Calculated properties

With LDA on r2SCAN+rVV10 geometries, we obtain for a free-standing (111) film of 2 cation layers cut from polar orthorhombic (Pca21) ZrO2 (polar axis c, bare) (remark: not checked against measurements) an energy of the parent bulk crystal relative to the bulk monoclinic (P21/c) phase of 40.1 meV per cation and an electron potential energy in vacuum outside the positive polar surface minus that outside the negative one of -0.33 eV.
With r2SCAN+rVV10, we obtain for a freestanding HfO₂ membrane with (112) faces and 5 cation layers, derived from the tetragonal P42/nmc polymorph (clean slab with symmetry constraints, indexed to a 3.6 × 3.6 × 5.2 Å bulk cell) (remark: not checked against measurements) an energy of the parent bulk crystal relative to the bulk monoclinic (P21/c) phase of 127.8 meV per cation.